Within LDA, a (100) film of YMn2GeSi (about 8 Å thick) is found to have a work function Φ of 4.42 eV.
Within PBEsol, the (1 0 0) face of SrNi<sub>2</sub>P<sub>2</sub> (space group I4/mmm) (7.8 Å film) is found to have a work function Φ of 3.78 eV.
The (0 0 1) face of CoCrP<sub>2</sub> (space group P2<sub>1</sub>/m) (5.8 Å film) was studied in r²SCAN+SOC, where its work function Φ equals 5.34 eV.
Within r²SCAN+rVV10, the (0 1 0) face of VPd<sub>5</sub> (space group Cmmm) (5.7 Å film) is found to have a work function Φ of 4.79 eV.
Within HISS, the (1 0 0) face of YZnNiGe<sub>2</sub> (space group I-4m2) (6.0 Å film) is found to have a work function Φ of 4.21 eV.
The (1 0 0) face of Pt<sub>2</sub>Sn (space group I4/mmm) (7.8 Å film) was studied in r²SCAN+SOC, where its work function Φ equals 4.82 eV.
Within optB88-vdW, the (110) surface of Ir4Rh (space group I4/m) (8.5 Å film) is found to have a work function Φ of 5.29 eV.
Within PBEsol, the (11-20) face of La<sub>2</sub>PdCuGe<sub>2</sub> (space group P-6m2) (4.3 Å film) is found to have a work function Φ of 3.89 eV.
The (0 1 0) face of TiNiSi-type MnCoGe (7.4 Å film) was studied in PBEsol, where its work function Φ equals 4.69 eV.
The (1 0 1) face of Ti<sub>5</sub>Ru<sub>4</sub>Zn (space group P4/mmm) (9.0 Å film) was studied in HISS, where its work function Φ equals 3.50 eV.
Within HSE06, a (010) film of WPt3Ni (about 14 Å thick (on the ordered crystal's own axes), with Pd for the outermost Pt) is found to have a work function Φ of 4.68 eV.
The (100) surface of HfZrTa2Si2 (space group I4mm) (7.6 Å film) was studied in r²SCAN+SOC, where its work function Φ equals 4.15 eV.